Calculations on LaYMgAl [P4mm, no. 99] with PET-OMat-S (machine-learned potential) yield a lowest ω_opt(Γ) (< 0 if imaginary) of 87.78 cm⁻¹.